Calculated properties

Formula; Case; Method; DOS within ~0.2 eV of EF [states/eV per atom]
BaSi2; (010)-oriented slab, approximately 8 Å thick; GGA-PBEsol; 0.435